First-principles data

* pyrochlore Ir₂O₇Y₂: r2SCAN total magnetic moment per atom 0.18 μB per atom
* Y₄ZrN₅ (yttrium zirconium nitride) [I4/m, no. 87]: r2SCAN+rVV10 modulus of rigidity (G) 142 GPa, Young's modulus (Y) 341 GPa
* AsNdSe [Pnma, no. 62]: r2SCAN high-frequency dielectric constant 13.60
* MgRh₂TiO₆ (magnesium rhodium titanium oxide) [R3, no. 146]: r2SCAN+U mean atomic volume 10.3 Å^3/atom
* brownmillerite Al₂Ca₂O₅: r2SCAN r2SCAN phonon thermal conductivity κph in the direction of best heat conduction at room temperature 6.24 W/(m K)
* AgNa₂PS₄ [P2₁, no. 4]: r2SCAN compression modulus 33 GPa
* ordered MgTe₀.₇₅S₀.₂₅ [Pmm2, no. 25]: DD-r2SCANH with spin-orbit coupling calculated band gap 3.29 eV
* LiVS₂ (lithium vanadium sulfide) [C2/m, no. 12]: HSE06 calculated minimum direct band gap 1.94 eV
* HfTaW₃Re intermetallic [R3m, no. 160]: PBEsol formation energy -0.10 eV per atom
* aeschynite-type CaO₆Ta₂, temperature: 300: HSE06 highest principal lattice thermal conductivity at room temperature from the Peierls–Boltzmann equation with the HSE06 hybrid functional 8.44 W/(m K), average isotopically pure lattice thermal conductivity at room temperature (BTE, HSE06) 5.19 W/(m K), proportion of heat-carrying phonon scattering due to 4-phonon interactions at room temperature (Peierls-Boltzmann equation, HSE06 hybrid functional) 6.0 %, MFP below which phonons contribute 50% of κ_lat at room temperature (HSE06, BTE) 20.7 nm, a-axis lattice thermal conductivity at room temperature (BTE, HSE06) 3.64 W/(m K), HSE06-BTE κl ∥ b at room temperature 8.44 W/(m K)
* Nd₃Th₄N₇ (neodymium thorium nitride) [R3, no. 146], wavelength: 633, thickness: 10: PBEsol CIELAB red–green component 6, yellowness (b*) -18, C* value in CIELAB colour space 19, fraction of incident solar radiation absorbed by a flat surface 46 %, visible light transmittance of a film 10 nm thick 81 %, hyperbolic window width ΔE 0.00 eV
* Al₃As₄LaOZn [P3m1, no. 156]: PBEsol modulus of rigidity (G) 42 GPa, Young's modulus (Y) 108 GPa
* IIn₂Rb₂Sb₂(001) surface [I4/mmm, no. 139]: PBEsol surface energy γ 0.16 J/m2
* PbYBi3Si3O13 [P63], temperature: 300: HSE06 highest principal lattice thermal conductivity at room temperature from the Peierls–Boltzmann equation with the HSE06 hybrid functional 1.03 W/(m K), average isotopically pure lattice thermal conductivity at room temperature (BTE, HSE06) 1.03 W/(m K), proportion of heat-carrying phonon scattering due to 4-phonon interactions at room temperature (Peierls-Boltzmann equation, HSE06 hybrid functional) 17.2 %, MFP below which phonons contribute 50% of κ_lat at room temperature (HSE06, BTE) 12.8 nm, a-axis lattice thermal conductivity at room temperature (BTE, HSE06) 1.03 W/(m K), HSE06-BTE κl ∥ b at room temperature 1.03 W/(m K)
* Tb₂Pd₂O₇ (terbium palladium oxide) [Fd3̄m, no. 227], temperature: 300: r2SCAN phonon thermal conductivity κph in the direction where it is highest, from the Boltzmann equation with r2SCAN at room temperature 11.56 W/(m K), isotopically pure average lattice thermal conductivity at room temperature (r2SCAN, BTE) 11.60 W/(m K), Γ_4ph/Γ_total of heat-carrying phonons at room temperature (r2SCAN, BTE) 6.0 %, Λ50 at room temperature (phonon BTE, r2SCAN) 182.9 nm, a-axis lattice thermal conductivity at room temperature (r2SCAN, phonon BTE) 11.56 W/(m K), lattice contribution to the thermal conductivity along b at room temperature (Boltzmann transport, r2SCAN meta-GGA) 11.56 W/(m K)
* Lu2Ir5InB2 [P4/mbm]: PBEsol total magnetic moment per atom 0.00 μB per atom